Computed values

With PBE, we obtain for S3W [P4/nmm, #129] a mass per unit volume of 3.469 g cm⁻³, an average nearest-neighbor distance ⟨d_NN⟩ of 2.227 angstrom, a lattice parameter a of 6.368 angstrom, a cell parameter along the c axis of 6.611 angstrom and an average S-site bond length (first coordination sphere) of 2.287 angstrom.
Calculations on In2MgPb [P6_3/mmc, #194] with PBEsol yield a mass per unit volume of 6.896 g cm⁻³, an average nearest-neighbor distance ⟨d_NN⟩ of 3.078 angstrom, a lattice parameter a of 5.119 angstrom, a cell parameter along the c axis of 9.787 angstrom and a ⟨d⟩ from the In site to its 11 NNs of 3.361 angstrom.
Calculations on In2NaSr [Fm-3m, #225] (-0.8% [110] uniaxial strain) with PBE yield a mass per unit volume of 4.626 g cm⁻³, an average nearest-neighbor distance ⟨d_NN⟩ of 3.403 angstrom, a shortest In nearest-neighbour distance of 3.401 angstrom, a longest In–X distance (X = first-shell neighbor) of 3.421 angstrom and an avg. transverse strain ε_T of 0.284 %.
With PBEsol, we obtain for HfS4V [Pc, #7] a mass per unit volume of 5.497 g cm⁻³, an average nearest-neighbor distance ⟨d_NN⟩ of 2.326 angstrom, a lattice parameter a of 6.023 angstrom, a unit-cell edge length b of 5.652 angstrom, a cell parameter along the c axis of 6.429 angstrom and a β (conventional cell) of 99.16 deg.
Calculations on Li5O5Ta [C2/m, #12] with PBEsol yield a mass per unit volume of 4.615 g cm⁻³, an average nearest-neighbor distance ⟨d_NN⟩ of 1.959 angstrom, a lattice parameter a of 9.693 angstrom, a unit-cell edge length b of 3.998 angstrom, a cell parameter along the c axis of 5.792 angstrom and a β (conventional cell) of 108.6 deg.
Calculations on Zr3TiN4 [I4/mmm] with r2SCAN yield a mass per unit volume of 6.797 g cm⁻³, an average nearest-neighbor distance ⟨d_NN⟩ of 2.245 angstrom, a lattice parameter a of 4.520 angstrom and a cell parameter along the c axis of 18.06 angstrom.
With PBEsol, we obtain for Br3CsMg [P6_3/mmc, #194] a mass per unit volume of 4.128 g cm⁻³, an average nearest-neighbor distance ⟨d_NN⟩ of 2.884 angstrom, a lattice parameter a of 7.551 angstrom, a cell parameter along the c axis of 6.466 angstrom and a ⟨d⟩ from the Mg site to its 6 NNs of 2.660 angstrom.
With PBE, we obtain for LiMn2Te4 [Fd-3m] a mass per unit volume of 5.552 g cm⁻³, an average nearest-neighbor distance ⟨d_NN⟩ of 2.703 angstrom, a lattice parameter a of 11.45 angstrom and a ⟨d⟩ from the Te site to its 4 NNs of 2.732 angstrom.